First-principles data

## Ga3Ni (P42/mnm)
LDA results
average volume per atom: 15 Å³ per atom

## InSbSSe2 (P3m1), -1% axial strain in the [11-20] direction
rev-vdW-DF2 results
CBM effective mass: 0.15 m_0

## Ba4AsI5 (Immm)
PET-OMAD-S (machine-learned potential) results
enthalpy of formation: -1.7 eV/atom

## NbTaVN3 (P3m1)
SevenNet-l3i5 (machine-learned potential) results
average volume per atom: 10 Å³ per atom

## Pt5PbP (P4/mmm)
PBEsol results
minimum optical phonon frequency ω_min at the Γ point (imaginary modes negative): 39.12 cm-1

## Al7Co2Nb2Ta (Cm)
r²SCAN results
minimum first-shell coordination distance d_min of Ta: 2.655 Å
longest Ta–neighbour distance in the first coordination sphere: 2.887 Å

## Co6MoTa (I4mm)
GAM results
density of states N(E) averaged over approximately EF ± 0.2 eV: 1.323 states/eV per atom

## AgNi (Pmma), non-spin-polarized
optB88-vdW results
density of states N(E) averaged over approximately EF ± 0.4 eV: 1.653 states/eV per atom

## AlCr2YO6 (R3), ordered, space group R3, 62% unlike pairs
HSE06 results
remark: not the ground state
largest atomic spin magnetic moment: 2.617 Bohr magnetons
relative energy vs. the R3 ordering with 100% heteroatomic pairs: -1.340 meV/atom

## Pt3Ni5Ge3Si5 (Cm), at 6 GPa
HISS results
calculated energy gap: 0.0 eV

## C4H6O2 (Fdd2)
HSE06+BSE results
remark: doubtful: the result may have an error that comes from the set-up or the analysis
photon energy of the first optically allowed exciton resonance: 5.151 eV

## Si4CSn2Ge (P1)
LAK results
remark: doubtful: it includes the strain energy of another functional's geometry
relative energy vs. the Cm ordering with 100% heteroatomic pairs: -51.97 meV/atom

## AgBiF4 (Pmn21)
r²SCAN results
CBM effective mass: 0.61 m_0

## Cu3Ti (Pm-3m)
r²SCAN results
isotropic shear modulus μ (Hill approximation): 26.96 GPa
VRH-averaged elastic modulus E: 75.97 GPa
ν (Hill average): 0.409

## Na2Se5 (C2/m)
WC results
calculated energy gap: 0.0 eV

## Ti2Cd3 (Fdd2)
r²SCAN results
average volume per atom: 20 Å³ per atom